Simulation summary

1. half-Heusler LuPtSb in F-43m: r²SCAN mean on-site force constant Φ_ii of Lu 156 N/m, mean on-site force constant Φ_ii of Pt 127 N/m, mean on-site force constant Φ_ii of Sb 144 N/m
2. Ag2Al2Bi2Cl8S3 in P-62c, hexagonal: r²SCAN+rVV10 mean on-site force constant Φ_ii of Ag 56 N/m, mean on-site force constant Φ_ii of Bi 125 N/m, mean on-site force constant Φ_ii of Al 257 N/m, mean on-site force constant Φ_ii of S 140 N/m, mean on-site force constant Φ_ii of Cl 86 N/m
3. MnN2Se2 in C2/m, monoclinic: r²SCAN+rVV10 mean on-site force constant Φ_ii of Mn 178 N/m, mean on-site force constant Φ_ii of N 796 N/m, mean on-site force constant Φ_ii of Se 113 N/m
4. rubidium lithium vanadium chloride Rb2LiVCl6 in C2/m, monoclinic: r²SCAN+U mean on-site force constant Φ_ii of Rb 18 N/m, mean on-site force constant Φ_ii of Li 24 N/m, mean on-site force constant Φ_ii of V 195 N/m, mean on-site force constant Φ_ii of Cl 62 N/m
5. cadmium cobalt fluoride CdCo2F6 in P-31m, trigonal: r²SCAN+U mean on-site force constant Φ_ii of Cd 156 N/m, mean on-site force constant Φ_ii of Co 215 N/m, mean on-site force constant Φ_ii of F 106 N/m
6. lithium bisulfate (LiHSO4) in P21/c, monoclinic: r²SCAN+rVV10 mean on-site force constant Φ_ii of Li 71 N/m, mean on-site force constant Φ_ii of H 212 N/m, mean on-site force constant Φ_ii of S 1304 N/m, mean on-site force constant Φ_ii of O 418 N/m
7. ordered ZnTe0.5Se0.5 in R3m, rhombohedral: r²SCAN+rVV10 mean on-site force constant Φ_ii of Zn 94 N/m, mean on-site force constant Φ_ii of Te 144 N/m, mean on-site force constant Φ_ii of Se 123 N/m
8. LaBiO4 in P21/c: r²SCAN mean on-site force constant Φ_ii of La 178 N/m, mean on-site force constant Φ_ii of Bi 422 N/m, mean on-site force constant Φ_ii of O 155 N/m
9. Ba2Ta2O7 in Cmcm: r²SCAN mean on-site force constant Φ_ii of Ba 127 N/m, mean on-site force constant Φ_ii of Ta 509 N/m, mean on-site force constant Φ_ii of O 203 N/m
10. α-SnS in Pnma: r²SCAN+rVV10 mean on-site force constant Φ_ii of Sn 84 N/m, mean on-site force constant Φ_ii of S 85 N/m
11. strontium oxyorthosilicate (Sr3SiO5) in P4/ncc, tetragonal: r²SCAN mean on-site force constant Φ_ii of Sr 120 N/m, mean on-site force constant Φ_ii of Si 743 N/m, mean on-site force constant Φ_ii of O 220 N/m
12. F18InSb3 in P-3c1, trigonal: r²SCAN+rVV10 mean on-site force constant Φ_ii of In 319 N/m, mean on-site force constant Φ_ii of Sb 789 N/m, mean on-site force constant Φ_ii of F 170 N/m
13. Ba5O2Sb2 in P4/mmm, tetragonal: r²SCAN+rVV10 mean on-site force constant Φ_ii of Ba 63 N/m, mean on-site force constant Φ_ii of Sb 56 N/m, mean on-site force constant Φ_ii of O 63 N/m
14. calcium silver tantalum oxide Ca2Ag3TaO6 in C2/m, monoclinic: r²SCAN mean on-site force constant Φ_ii of Ag 129 N/m, mean on-site force constant Φ_ii of Ca 152 N/m, mean on-site force constant Φ_ii of Ta 418 N/m, mean on-site force constant Φ_ii of O 197 N/m
15. barium tantalum molybdenum nitride Ba2TaMoN5 in Cmc21, orthorhombic: r²SCAN mean on-site force constant Φ_ii of Ba 107 N/m, mean on-site force constant Φ_ii of Ta 435 N/m, mean on-site force constant Φ_ii of Mo 679 N/m, mean on-site force constant Φ_ii of N 230 N/m
16. strontium calcium telluride Sr5CaTe6 in C2/m, monoclinic: r²SCAN+rVV10 mean on-site force constant Φ_ii of Sr 66 N/m, mean on-site force constant Φ_ii of Ca 52 N/m, mean on-site force constant Φ_ii of Te 68 N/m